Within ωB97M-V/SMD//B3LYP-D4 with no outer waters, aqueous-phase [Co(C₄H₃O₆)(H₂O)₃]− (octahedral, quartet, ligand bound by 1 alcohol O, 1 alcohol OH and 1 carboxyl O, protonated at coordinated alcohol O; ligand, in any protonation state: L-tartrate) is found to have a Wiberg bond order from Co to the ligand's alcohol O of 0.31, a WBI(Co–O_carboxyl) of 0.18, a Wiberg bond order from Co to the ligand's alcohol OH of 0.10, a minimum cobalt–water Wiberg bond index of 0.13 and a maximum cobalt–water bond order (Wiberg) of 0.15.